compound & space group & case & method & remark & result \\
\hline
gas-phase dissociation Zr(NMe2) → Zr + NMe2 & - & - & CCSD(T)//ωB97X-D3(BJ) & not checked against measurements; a ground state's spin is unsure; an atom's spin-orbit lowering may be too small & bond dissociation energy at 0 K 3.63 eV \\
rupture of the Si–O linkage of Si(OH)$_2$F-OSi(OH)$_3$ (a molecular model of SiO$_2$) in water on attack by HO$_2$⁻ (whose O–O linkage stays intact) & - & microsolvated by 3 extra waters, 1 mol/L etchant, associative route & r2SCAN-D4/SMD//B3LYP-D4 & this method missed its lab check & Gibbs energy change ΔG for forming the prereaction complex from the separated reactants at 25 °C -40.2 kJ/mol; ΔG‡(TS1) vs. separated reactants (Si–O formation, 25 °C) -10.0 kJ/mol; ΔG(separated reactants → intermediate adduct) at 25 °C -34.7 kJ/mol; Gibbs free energy change ΔG on going from the separated reactants to the second TS (Si–O scission) at 25 °C 14.1 kJ/mol; Gibbs free energy of the product complex relative to the separated reactants at 25 °C -24.4 kJ/mol \\
elementary step CH$_3$N(CH)CH$_3$* → CH$_3$N(CH)CH$_2$* + H* on the Ni-terminated (100) surface of δ-Ni$_2$Si (axes b < a < c) & - & - & r2SCAN+rVV10//rev-vdW-DF2 & not checked against measurements & surface reaction energy ΔE, each adsorbate in its own cell 0.05 eV \\
surface reaction CH$_3$CH$_2$CH$_2$_ads → CH$_3$CHCH$_2$_ads + H_ads on single-crystal Mo(110) & - & - & r2SCAN+rVV10//rev-vdW-DF2 & not checked against measurements & surface reaction energy ΔE, each adsorbate in its own cell -0.56 eV \\
bare Cu(111) & - & bis(cyclopentadienyl)ruthenium adsorbed on a full inhibitor layer of ethanol (bound by EtOH → C2H5O* + ½ H2; 4.7 per nm²), less one molecule per cell,, 1.48 nm² cell, gas at 10 Pa & transition-state theory on r2SCAN+rVV10 & not checked against measurements; with estimated vibrations & log10 of the equilibrium fractional coverage by the intact molecule at 250 °C, ignoring reactions -6.2 \\
reaction Zn(C2H5)(hfac)* → Zn(hfac)* + C2H5* on Rh(111) & - & hfac: hexafluoroacetylacetonate & r2SCAN+rVV10//rev-vdW-DF2 & the same calculation in rev-vdW-DF2 missed its lab check; the slab's lower magnetic state isn't used & activation barrier relative to the adsorbed reactant 0.12 eV; energy of the activated complex relative to the reactant in the gas phase -3.26 eV \\
wurtzite AlN alloyed with Sc at 33.3% of the cation sites & - & (0001) film, ε$_{xx}$ = ε$_{yy}$ = 0%, single SQS cell (Al$_{32}$Sc$_{16}$N$_{48}$) & r2SCAN+rVV10 & this method missed its lab check & high-frequency dielectric constant perpendicular to the c axis 4.97; ε∞ (E ∥ c) 5.21 \\
H-passivated Si(001)-(2×1) with −1.5% biaxial in-plane strain & - & reaction H* + H* → H2(g) (recombinative desorption) at neighbouring atoms of two dimers in one row (Si-H and Si-H), slab model with a 2.29 nm² lateral cell & transition-state theory on ωB97M-V//r2SCAN+rVV10 & r2SCAN+rVV10 missed its lab check on barriers & decadic logarithm of the kinetic constant for passing over the barrier, k in s⁻¹, at 400 °C -6.7; decadic logarithm of the kinetic constant for passing over the barrier, k in s⁻¹, at 600 °C -1.9; decadic logarithm of the kinetic constant for passing over the barrier, k in s⁻¹, at 800 °C 1.1; decadic logarithm of the kinetic constant for passing over the barrier, k in s⁻¹, at 1000 °C 3.2 \\
h-BN & - & P$_\text{B}$ defect & r2SCAN+rVV10 with HSE06 band edges & - & most positive stable charge 2 e; lowest stable charge state 0.00 e \\
phosphorus adatom layer on the aluminum-terminated (001) surface of θ-CuAl$_2$ & - & slab area 1.46 × 10⁻¹⁴ cm² per cell & r2SCAN+rVV10//rev-vdW-DF2 & not checked against measurements; the surface itself rearranges; at best metastable in rev-vdW-DF2; may be far too high, as forms that rebuild the surface were set aside & average formation energy per adsorbate at a coverage of 14.4 nm⁻², relative to gas-phase PH$_3$ and H$_2$ -0.33 eV \\
Mo3Si & Pm-3n & O migration by the interstitial mechanism & RPBE + harmonic transition-state theory on rescaled r2SCAN geometries and vibrations & not checked against measurements & base-10 logarithm of the diffusivity D (m²/s) at 100 °C -16.7; base-10 logarithm of the diffusivity D (m²/s) at 400 °C -12.2; base-10 logarithm of the diffusivity D (m²/s) at 800 °C -10.1; diffusion E$_a$ (local Arrhenius slope, 400 °C) 0.75 eV; common logarithm of the diffusion frequency factor D₀ in m²/s at 400 °C -6.6 \\
am-InGaZnO$_4$ & - & O atom (neighbours Ga at 1.89 Å (which has 4 O), Zn at 2.00 Å (4 O), Zn at 2.12 Å (4 O), Zn at 2.13 Å (4 O); 2.41 Å from the defect) at an O vacancy (charge 0; the missing O was bonded to 1 In and 3 Zn; nearest metals In at 1.5 Å, Zn at 2.0 Å, Zn at 2.1 Å, Zn at 2.2 Å and Ga at 3.9 Å), broadening = 1 eV, energy calibrated to expt. ZnO peak & r2SCAN with half a core hole & such values missed their lab check; a learned potential made the glass & O K-edge absorption onset at a cross section of 0.25 Mb 532.19 eV; O K-edge absorption centroid position in the 528–548 eV window 538.58 eV; location of the 1st of 3 maxima in the O K-edge absorption cross-section 535.6 eV; O K-edge absorption peak energy (2nd of 3 peaks) 538.8 eV; O K-edge XAS peak energy E$_{peak}$ (3rd of 3) 544.8 eV \\